Computed values

O vacancy with added 2 H near the interface of amorphous Al2O3 on SnO(001), distance from interface 1 into the SnO: 2.7 Å; r2SCAN+rVV10 (remark: one site in one model; includes a wider rearrangement of the stack; a lower state of another sort isn't counted; the passivant doesn't stay bonded at the defect; not checked against measurements); binding energy (positive if bound) relative to 2 separate atoms of interstitial H 5.3 Å into the SnO (Fermi level at the VBM of SnO) 1.99 eV; binding energy (positive if bound) relative to 2 separate atoms of interstitial H 5.3 Å into the SnO (Fermi level at mid-gap of SnO) 1.99 eV; binding energy (positive if bound) relative to 2 separate atoms of interstitial H 5.3 Å into the SnO (Fermi level at the CBM of SnO) 1.99 eV